KSbS2 (P21/c) by r2SCAN+rVV10 => volume per atom 27.8 Å³/atom
palmierite-type Ba3Nb2O8 (R-3m) by r2SCANh => theoretical direct band gap 6.20 eV, D_calc 5.34 g/cm3, decomposition energy ΔEd (compound minus competing phases) 26 meV atom⁻¹
Er2TeO6 (P42/mnm) by HSE06 hybrid DFT => formation enthalpy -2.60 eV atom⁻¹
TaNb2Ga (Cmmm) by r2SCAN meta-GGA => D_calc 10.44 g/cm3, decomposition energy ΔEd (compound minus competing phases) 117 meV atom⁻¹, cohesive energy per atom 6.08 eV atom⁻¹, density of states at the Fermi level 0.76 per eV per atom
BaRh5As3 (Cmcm) by r2SCAN meta-GGA => net spin moment 0.00 μ_B/atom
MgPd3Sn (Cmcm) by r2SCAN meta-GGA => volume per atom 16.3 Å³/atom
HgZnSe2 (I-42d) by r2SCAN+rVV10 => formation enthalpy -0.52 eV atom⁻¹
CuHg2BSe4 (I-4) by r2SCAN meta-GGA => r2SCAN λep at a hole doping of 0.1 h⁺/atom 0.50, Allen–Dynes log-average phonon frequency (0.1 holes/atom, r2SCAN) 10.3 meV, r2SCAN superconducting transition temperature from anisotropic theory with 0.1 holes per atom 1.2 K, r2SCAN superconducting transition temperature at a doping of 0.1 holes per atom 1.1 K
LuMnSi (Pnma) by r2SCAN meta-GGA => modulus of rigidity (G) 67 GPa, Young modulus 162 GPa
GaGeSe (R-3m) by HSE06 hybrid DFT => min[E_CB2(k) − E_CB1(k)] for k near the CBM (HSE06, up to 5 eV) 1.02 eV
ZnBe2S3(132) (Fdd2) by r2SCAN meta-GGA => γ_surf 0.62 J m⁻²
Ca2LaSnN (P4/mmm) by HSE06 hybrid DFT (remark: without scattering by electrons; metallic, and in good metals electrons carry most of the heat; the lattice part leaves out scattering by electrons, so may be too high) => lattice thermal conductivity κa at 300 K (Boltzmann transport, HSE06 hybrid functional) 2.74 W m⁻¹ K⁻¹, lattice contribution to the thermal conductivity along b at 300 K (Boltzmann transport, HSE06 hybrid functional) 2.74 W m⁻¹ K⁻¹, lattice thermal conductivity along the c axis at 300 K (BTE, HSE06) 2.90 W m⁻¹ K⁻¹, directionally averaged lattice thermal conductivity κL of the isotopically pure crystal at 300 K from the HSE06 phonon BTE 2.83 W m⁻¹ K⁻¹, lattice thermal conductivity along the most conductive direction at 300 K from the Boltzmann transport equation with HSE06 2.90 W m⁻¹ K⁻¹
LaAu3Si2 (C2/m) by r2SCAN meta-GGA => net spin moment 0.00 μ_B/atom
MoRuBe (Ima2) by r2SCAN+rVV10 => net spin moment 0.00 μ_B/atom
LiSm2OsO6 (P21/c), (011) surface by r2SCAN meta-GGA => γ_surf 1.17 J m⁻²
Sr4Cu2O7 (P2_1/c) by r2SCAN+rVV10 => volume per atom 13.7 Å³/atom
Sc6Ni2Si (P-62m) by r2SCAN, from the optical spectrum => free-carrier plasma frequency ωp 2.09 eV
L21 Au2ZrIn by r2SCAN, with independent particles => extinction coefficient κ of the film at a wavelength of 365 nm 2.65, refractive index n of the film at 365 nm 2.32
Li3Ag2 (Cmcm) by r2SCAN+rVV10 => volume per atom 16.0 Å³/atom
LiNiNbO4(110) (P4_322) by r2SCAN+U => γ_surf 0.72 J m⁻²
CrTi3Te6 (C2/m), (001) surface by r2SCAN meta-GGA => γ_surf 0.33 J m⁻²
TiSCl (Pmmn) by r2SCAN+D4 => volume per atom 20.2 Å³/atom
LiInSi2O6 (C2/c) by HSE06 hybrid DFT (remark: without LO-TO splitting) => highest optical phonon frequency at Γ 1075 cm⁻¹
Ni2Sb3Te (Pm) by r2SCAN+rVV10 => net spin moment 0.00 μ_B/atom
ilmenite magnesium titanate by PBE0 => theoretical band-gap energy 6.14 eV [lab value: band gap = 3.7 eV (298 K)]
ScHf2NbCo8 (R3m), (01-12) surface by r2SCAN meta-GGA => γ_surf 2.52 J m⁻²
Hg3(AsO4)2 (mercury(II) arsenate) (P2_1/c) by r2SCAN with the gap of HSE06, with independent particles => extinction coefficient κ of the film at a wavelength of 193 nm 0.69, refractive index n of the film at 193 nm 2.00
HfZr2C3(10-12) (P-3m1) by r2SCAN meta-GGA => work function φ 4.08 eV
TiSn3O8 (Immm) by Meep, on r2SCAN with the gap of HSE06 => WGP extinction ratio at 248 nm 10.3 dB, wire-grid polarizer transmittance at 248 nm 67 %
Ca2Pt7HgP3 (I-4m2) by the Boltzmann equation for a metal (r2SCAN, scaled by Ziman's formula, with PBEsol's spin-orbit correction) => Ziman resistivity ρe-ph at T = 77 K (r²SCAN plus SOC correction, if any) 16.50 uOhm cm
BaPt(BO3)2 (R-3) by r2SCAN meta-GGA => formation enthalpy -2.19 eV atom⁻¹
YSc(BO3)2 (R-3) by r2SCAN meta-GGA => BTE-calculated LTC along the a axis at 300 K using r2SCAN 9.33 W m⁻¹ K⁻¹, r2SCAN lattice thermal conductivity κL in the b direction at 300 K from the phonon Boltzmann equation 9.33 W m⁻¹ K⁻¹, phonon thermal conductivity along the c axis at 300 K from r2SCAN Boltzmann transport calculations 7.65 W m⁻¹ K⁻¹, r2SCAN BTE mean free path Λ50 at 50% thermal conductivity accumulation at 300 K 35.2 nm, lattice contribution to the thermal conductivity at 300 K (directional average, single isotope per element, r2SCAN + BTE) 8.87 W m⁻¹ K⁻¹, four-phonon scattering fraction for heat-carrying modes at 300 K from the Boltzmann transport equation with r2SCAN 4.3 %